With r2SCAN, we obtain for a carbon substitutional on oxygen (next to 4 La) in Zr2La2O7 in Fd-3m (1 in 28) a M_tot per cell of 2 μB and a largest local spin magnetic moment μ_spin of 1.273 μB.

With r2SCAN, we obtain for a neutral Cs vacancy in CsFeF3 in Pm-3m (35-atom cell) (remark: doubtful: the cells may differ in a second way, such as a distortion that only some of them made, so their differences needn't come from the stated change) a D(E) averaged from about 0.4 eV below to about 0.4 eV above E_F of 0.285 states/eV per atom.

Calculations on the (1 1 0) surface plane of AlPt2Mg in P4/mmm (4.1 Å film) with r2SCAN+SOC yield a vacuum work function of 4.47 eV.

With HSE06, we obtain for a titanium substitutional on germanium in GeSe2 in I-42d (1 in 16) (remark: doubtful: it includes the strain energy of another functional's geometry) a ΔE_sub of -1.87 eV.